Formula; Case; Theory; Remark; Ir-F separation at the saddle point (bond formed in the reaction) [Å]; r(Ir-F) at the TS, bond broken [Å]; Lower bound on the imaginary frequency of the first-order saddle point [1/cm]
(111) surface of iridium carrying 1.0 F per nm² on the terrace; etch step *IrF2 + *F → IrF3(g) (the Ir is an adatom, and takes F from the terrace), 1.02 nm² cell; r2SCAN+rVV10; the saddle may be that of another motion; 2.94; 1.95; 33